Calculated properties

Task: estimate the transition-state theory on HSE06-D3(BJ)//r2SCAN+rVV10 with a CCSD(T) cluster correction result for the reaction GeCl3* + H* → GeCl2* + HCl(g) (elimination from an adsorbed fragment; the group's Cl leaves with the other site's H) at the two atoms of one dimer (Si-GeCl3 and Si-H) on otherwise H-covered Si(001)-2×1 (2.36 nm² cell) (remark: not checked against measurements; the products lie above the transition state; the saddle may be that of another motion).
Answer: decimal log of the per-second rate constant for surmounting the reaction barrier at 400 °C -8.3, decimal log of the per-second rate constant for surmounting the reaction barrier at 600 °C -3.1, decimal log of the per-second rate constant for surmounting the reaction barrier at 800 °C 0.1 and decimal log of the per-second rate constant for surmounting the reaction barrier at 1000 °C 2.3

Task: estimate the transition-state theory on HSE06-D3(BJ)//r2SCAN+rVV10 with a CCSD(T) cluster correction result for the reaction O-AlEt2* + N2H4 → O-AlEt(NHNH2)* + C2H6 (co-reactant's ligand exchange; following O-H* + AlEt3 → O-AlEt2* + C2H6; the grafted Al is bonded to one O and one OH of the surface) on α-cristobalite SiO2(101) with 4.9 single silanols per nm² (1.63 nm² cell) (remark: r2SCAN+rVV10 missed its lab check on barriers).
Answer: common logarithm of the rate coefficient in s⁻¹ for reaction from the adsorbed state at T = 100 °C 0.0, common logarithm of the rate coefficient in s⁻¹ for reaction from the adsorbed state at T = 200 °C 2.6, common logarithm of the rate coefficient in s⁻¹ for reaction from the adsorbed state at T = 300 °C 4.3 and common logarithm of the rate coefficient in s⁻¹ for reaction from the adsorbed state at T = 400 °C 5.5

Task: estimate the transition-state theory on rev-vdW-DF2//r2SCAN+rVV10 result for the etch step (*Ge)GeH2(OH) + HF(g) + H2O(g) → *GeH + GeH2F(OH)(g) + H2O(g) (HF breaking the last Ge-Ge back bond, with H2O as the proton's relay) on H/Ge(111) at a coverage of one H on every top-layer Ge atom (in-plane cell area of 1.25 nm²) (remark: r2SCAN+rVV10 missed its lab check on barriers).
Answer: common logarithm of the rate coefficient in s⁻¹ for crossing the barrier from the adsorbed state at 25 °C -12.6, common logarithm of the rate coefficient in s⁻¹ for crossing the barrier from the adsorbed state at 250 °C -2.2 and common logarithm of the rate coefficient in s⁻¹ for crossing the barrier from the adsorbed state at 600 °C 3.3

Q: What does transition-state theory on rev-vdW-DF2//r2SCAN+rVV10 give for the reaction O-H* + O-Al(iBu)2* → (O)2Al(iBu)* + isobutane (later ligand exchange; following O-H* + Al(iBu)3 → O-Al(iBu)2* + isobutane; the grafted Al is bonded to one O and one OH of the surface) on hydroxylated α-Al2O3(0001), with 15.3 bridging OH per nm² (1.37 nm² cell) (remark: r2SCAN+rVV10 missed its lab check on barriers)?
A: The decimal log of the per-second rate constant for surmounting the reaction barrier at 100 °C is 4.7, the decimal log of the per-second rate constant for surmounting the reaction barrier at 200 °C is 6.5, the decimal log of the per-second rate constant for surmounting the reaction barrier at 300 °C is 7.7 and the decimal log of the per-second rate constant for surmounting the reaction barrier at 400 °C is 8.5.

Q: What does transition-state theory on HSE06-D3(BJ)//r2SCAN+rVV10 with a ωB97M-V cluster correction give for the reaction N-H* + AlBr3 → N-AlBr2* + HBr (first ligand exchange) on (0001) face of β-Si3N4 bearing 6.0 NH2 and 6.0 NH per 100 Å² (simulation cell of area 1.50 nm²) (remark: r2SCAN+rVV10 missed its lab check on barriers; a higher saddle may lie on the way; the products lie above the transition state; the saddle may be that of another motion)?
A: The common logarithm of the rate coefficient in s⁻¹ for reaction from the adsorbed state at T = 100 °C is -3.8, the common logarithm of the rate coefficient in s⁻¹ for reaction from the adsorbed state at T = 200 °C is -0.1, the common logarithm of the rate coefficient in s⁻¹ for reaction from the adsorbed state at T = 300 °C is 2.3 and the common logarithm of the rate coefficient in s⁻¹ for reaction from the adsorbed state at T = 400 °C is 4.0.